Simulation summary

Y3Sc3ReTe2 [P-62m] by r2SCAN meta-GGA → ω_p 1.76 eV, RMS Fermi velocity 2.17 ×10⁵ m/s, ρ·λ 38.4 ×10⁻¹⁶ Ω m², lowest Drude plasma frequency 1.64 eV, highest plasma frequency ω_p in any direction 1.97 eV, resistivity scaling figure of merit ρλ for the best axis 28.8 ×10⁻¹⁶ Ω m²
MnRu2 [Cmcm] by r2SCAN meta-GGA → ω_p 3.52 eV, RMS Fermi velocity 2.83 ×10⁵ m/s, ρ·λ 12.2 ×10⁻¹⁶ Ω m², lowest Drude plasma frequency 2.97 eV, highest plasma frequency ω_p in any direction 4.07 eV, resistivity scaling figure of merit ρλ for the best axis 9.31 ×10⁻¹⁶ Ω m²
Ti3Ta3Sn2 [R32] by r2SCAN meta-GGA → ω_p 3.18 eV, RMS Fermi velocity 2.38 ×10⁵ m/s, ρ·λ 12.8 ×10⁻¹⁶ Ω m², lowest Drude plasma frequency 3.13 eV, highest plasma frequency ω_p in any direction 3.20 eV, resistivity scaling figure of merit ρλ for the best axis 12.8 ×10⁻¹⁶ Ω m²
Fe2RhPt6 [C2/m] by r2SCAN meta-GGA → ω_p 3.88 eV, RMS Fermi velocity 3.25 ×10⁵ m/s, ρ·λ 13.1 ×10⁻¹⁶ Ω m², lowest Drude plasma frequency 3.79 eV, highest plasma frequency ω_p in any direction 3.96 eV, resistivity scaling figure of merit ρλ for the best axis 11.8 ×10⁻¹⁶ Ω m²
Zr4NiGa3 [Pmm2] by r2SCAN meta-GGA → ω_p 2.91 eV, RMS Fermi velocity 2.85 ×10⁵ m/s, ρ·λ 17.9 ×10⁻¹⁶ Ω m², lowest Drude plasma frequency 2.05 eV, highest plasma frequency ω_p in any direction 3.64 eV, resistivity scaling figure of merit ρλ for the best axis 11.9 ×10⁻¹⁶ Ω m²
TiIrGa5 [P4/mmm] by r2SCAN meta-GGA → ω_p 5.22 eV, RMS Fermi velocity 6.73 ×10⁵ m/s, ρ·λ 12.5 ×10⁻¹⁶ Ω m², lowest Drude plasma frequency 3.98 eV, highest plasma frequency ω_p in any direction 5.74 eV, resistivity scaling figure of merit ρλ for the best axis 10.4 ×10⁻¹⁶ Ω m²
Fe2CoCuN [P4/mmm] by r2SCAN meta-GGA → ω_p 3.55 eV, RMS Fermi velocity 2.60 ×10⁵ m/s, ρ·λ 12.7 ×10⁻¹⁶ Ω m², lowest Drude plasma frequency 3.28 eV, highest plasma frequency ω_p in any direction 3.68 eV, resistivity scaling figure of merit ρλ for the best axis 11.6 ×10⁻¹⁶ Ω m²
Y20Si12C [P2/m] by r2SCAN meta-GGA → ω_p 1.43 eV, RMS Fermi velocity 1.88 ×10⁵ m/s, ρ·λ 48.2 ×10⁻¹⁶ Ω m², lowest Drude plasma frequency 1.17 eV, highest plasma frequency ω_p in any direction 1.77 eV, resistivity scaling figure of merit ρλ for the best axis 29.3 ×10⁻¹⁶ Ω m²
ZnRu2O6 [P321] by r2SCAN meta-GGA → ω_p 0.74 eV, RMS Fermi velocity 1.45 ×10⁵ m/s, ρ·λ 149 ×10⁻¹⁶ Ω m², lowest Drude plasma frequency 0.65 eV, highest plasma frequency ω_p in any direction 0.90 eV, resistivity scaling figure of merit ρλ for the best axis 91.2 ×10⁻¹⁶ Ω m²
Zr2NbPd9 [P4/mmm] by r2SCAN meta-GGA → ω_p 2.52 eV, RMS Fermi velocity 2.73 ×10⁵ m/s, ρ·λ 25.4 ×10⁻¹⁶ Ω m², lowest Drude plasma frequency 1.89 eV, highest plasma frequency ω_p in any direction 2.78 eV, resistivity scaling figure of merit ρλ for the best axis 21.3 ×10⁻¹⁶ Ω m²
Ni2PtSb6 [P-31m] by r2SCAN meta-GGA → ω_p 3.17 eV, RMS Fermi velocity 5.79 ×10⁵ m/s, ρ·λ 29.8 ×10⁻¹⁶ Ω m², lowest Drude plasma frequency 2.45 eV, highest plasma frequency ω_p in any direction 4.25 eV, resistivity scaling figure of merit ρλ for the best axis 17.9 ×10⁻¹⁶ Ω m²
Y6AuSb2 [P-62m] by r²SCAN+rVV10 → ω_p 2.18 eV, RMS Fermi velocity 2.84 ×10⁵ m/s, ρ·λ 32.4 ×10⁻¹⁶ Ω m², lowest Drude plasma frequency 1.36 eV, highest plasma frequency ω_p in any direction 3.25 eV, resistivity scaling figure of merit ρλ for the best axis 15.1 ×10⁻¹⁶ Ω m²
Fe2Co2Ni2GaAl [P-4m2] by r2SCAN meta-GGA → ω_p 6.32 eV, RMS Fermi velocity 6.33 ×10⁵ m/s, ρ·λ 10.7 ×10⁻¹⁶ Ω m², lowest Drude plasma frequency 6.10 eV, highest plasma frequency ω_p in any direction 6.43 eV, resistivity scaling figure of merit ρλ for the best axis 10.4 ×10⁻¹⁶ Ω m²
Ni4Rh2Pt3 [C2/m] by r2SCAN meta-GGA → ω_p 5.31 eV, RMS Fermi velocity 3.85 ×10⁵ m/s, ρ·λ 8.05 ×10⁻¹⁶ Ω m², lowest Drude plasma frequency 4.59 eV, highest plasma frequency ω_p in any direction 5.69 eV, resistivity scaling figure of merit ρλ for the best axis 7.22 ×10⁻¹⁶ Ω m²
Rh5IrPt6 [Immm] by r2SCAN meta-GGA → ω_p 7.05 eV, RMS Fermi velocity 4.13 ×10⁵ m/s, ρ·λ 4.50 ×10⁻¹⁶ Ω m², lowest Drude plasma frequency 7.02 eV, highest plasma frequency ω_p in any direction 7.07 eV, resistivity scaling figure of merit ρλ for the best axis 4.45 ×10⁻¹⁶ Ω m²
LaRhGe2 [Immm] by r2SCAN meta-GGA → ω_p 2.80 eV, RMS Fermi velocity 4.14 ×10⁵ m/s, ρ·λ 28.0 ×10⁻¹⁶ Ω m², lowest Drude plasma frequency 1.50 eV, highest plasma frequency ω_p in any direction 4.28 eV, resistivity scaling figure of merit ρλ for the best axis 12.9 ×10⁻¹⁶ Ω m²
Mn3Pd12Ge [P4/mmm] by r2SCAN meta-GGA → ω_p 3.98 eV, RMS Fermi velocity 3.32 ×10⁵ m/s, ρ·λ 12.3 ×10⁻¹⁶ Ω m², lowest Drude plasma frequency 3.61 eV, highest plasma frequency ω_p in any direction 4.16 eV, resistivity scaling figure of merit ρλ for the best axis 11.6 ×10⁻¹⁶ Ω m²
Sr6Pd3Ga [P2_1/m] by r2SCAN meta-GGA → ω_p 1.76 eV, RMS Fermi velocity 2.81 ×10⁵ m/s, ρ·λ 49.8 ×10⁻¹⁶ Ω m², lowest Drude plasma frequency 1.32 eV, highest plasma frequency ω_p in any direction 2.15 eV, resistivity scaling figure of merit ρλ for the best axis 36.5 ×10⁻¹⁶ Ω m²
V2Ni3Pt [Pmm2] by r2SCAN meta-GGA → ω_p 3.56 eV, RMS Fermi velocity 2.78 ×10⁵ m/s, ρ·λ 11.7 ×10⁻¹⁶ Ω m², lowest Drude plasma frequency 1.70 eV, highest plasma frequency ω_p in any direction 4.54 eV, resistivity scaling figure of merit ρλ for the best axis 6.89 ×10⁻¹⁶ Ω m²
Mo2Pt9Zn [P4/mmm] by r2SCAN meta-GGA → ω_p 3.23 eV, RMS Fermi velocity 2.83 ×10⁵ m/s, ρ·λ 15.8 ×10⁻¹⁶ Ω m², lowest Drude plasma frequency 2.43 eV, highest plasma frequency ω_p in any direction 3.56 eV, resistivity scaling figure of merit ρλ for the best axis 13.3 ×10⁻¹⁶ Ω m²
La2Ag3AuAl4 [P-4m2] by r2SCAN meta-GGA → ω_p 4.68 eV, RMS Fermi velocity 5.54 ×10⁵ m/s, ρ·λ 13.4 ×10⁻¹⁶ Ω m², lowest Drude plasma frequency 3.73 eV, highest plasma frequency ω_p in any direction 5.09 eV, resistivity scaling figure of merit ρλ for the best axis 11.4 ×10⁻¹⁶ Ω m²
Eu2O2Br [C2/m] by r2SCAN meta-GGA → ω_p 0.40 eV, RMS Fermi velocity 0.28 ×10⁵ m/s, ρ·λ 97.2 ×10⁻¹⁶ Ω m², lowest Drude plasma frequency 0.23 eV, highest plasma frequency ω_p in any direction 0.55 eV, resistivity scaling figure of merit ρλ for the best axis 57.0 ×10⁻¹⁶ Ω m²
Y2ZnB2 [Cmmm] by r2SCAN meta-GGA → ω_p 4.59 eV, RMS Fermi velocity 4.82 ×10⁵ m/s, ρ·λ 12.1 ×10⁻¹⁶ Ω m², lowest Drude plasma frequency 3.50 eV, highest plasma frequency ω_p in any direction 5.82 eV, resistivity scaling figure of merit ρλ for the best axis 7.66 ×10⁻¹⁶ Ω m²
Y2AgSi [Amm2] by r2SCAN meta-GGA → ω_p 2.56 eV, RMS Fermi velocity 3.57 ×10⁵ m/s, ρ·λ 28.6 ×10⁻¹⁶ Ω m², lowest Drude plasma frequency 1.83 eV, highest plasma frequency ω_p in any direction 3.47 eV, resistivity scaling figure of merit ρλ for the best axis 16.8 ×10⁻¹⁶ Ω m²
MnNi6Al5 [Cmmm] by r2SCAN meta-GGA → ω_p 4.22 eV, RMS Fermi velocity 4.38 ×10⁵ m/s, ρ·λ 12.7 ×10⁻¹⁶ Ω m², lowest Drude plasma frequency 3.50 eV, highest plasma frequency ω_p in any direction 4.99 eV, resistivity scaling figure of merit ρλ for the best axis 9.45 ×10⁻¹⁶ Ω m²
Ti2CrGa [P4/mmm] by r2SCAN meta-GGA → ω_p 3.01 eV, RMS Fermi velocity 3.69 ×10⁵ m/s, ρ·λ 20.6 ×10⁻¹⁶ Ω m², lowest Drude plasma frequency 1.04 eV, highest plasma frequency ω_p in any direction 3.61 eV, resistivity scaling figure of merit ρλ for the best axis 14.3 ×10⁻¹⁶ Ω m²
Cu3Sn [P6_3/mmc] by r2SCAN meta-GGA → ω_p 7.13 eV, RMS Fermi velocity 10.6 ×10⁵ m/s, ρ·λ 10.4 ×10⁻¹⁶ Ω m², lowest Drude plasma frequency 7.08 eV, highest plasma frequency ω_p in any direction 7.24 eV, resistivity scaling figure of merit ρλ for the best axis 9.83 ×10⁻¹⁶ Ω m²
TaIr [Pmma] by r2SCAN meta-GGA → ω_p 5.34 eV, RMS Fermi velocity 4.99 ×10⁵ m/s, ρ·λ 9.15 ×10⁻¹⁶ Ω m², lowest Drude plasma frequency 4.26 eV, highest plasma frequency ω_p in any direction 6.33 eV, resistivity scaling figure of merit ρλ for the best axis 6.55 ×10⁻¹⁶ Ω m²
CaPd2Sn2 [P4/nmm] by r2SCAN meta-GGA → ω_p 5.23 eV, RMS Fermi velocity 7.41 ×10⁵ m/s, ρ·λ 13.6 ×10⁻¹⁶ Ω m², lowest Drude plasma frequency 3.57 eV, highest plasma frequency ω_p in any direction 5.89 eV, resistivity scaling figure of merit ρλ for the best axis 10.5 ×10⁻¹⁶ Ω m²
HfTiCuZn [F-43m] by r2SCAN meta-GGA → ω_p 3.16 eV, RMS Fermi velocity 2.94 ×10⁵ m/s, ρ·λ 15.9 ×10⁻¹⁶ Ω m²
Zr4AlSi [I422] by r2SCAN meta-GGA → ω_p 3.32 eV, RMS Fermi velocity 3.34 ×10⁵ m/s, ρ·λ 15.6 ×10⁻¹⁶ Ω m², lowest Drude plasma frequency 3.24 eV, highest plasma frequency ω_p in any direction 3.48 eV, resistivity scaling figure of merit ρλ for the best axis 14.9 ×10⁻¹⁶ Ω m²
K3Mn2S4 [C2/c] by r²SCAN+rVV10 → ω_p 0.78 eV, RMS Fermi velocity 2.03 ×10⁵ m/s, ρ·λ 184 ×10⁻¹⁶ Ω m², lowest Drude plasma frequency 0.21 eV, highest plasma frequency ω_p in any direction 1.31 eV, resistivity scaling figure of merit ρλ for the best axis 67.8 ×10⁻¹⁶ Ω m²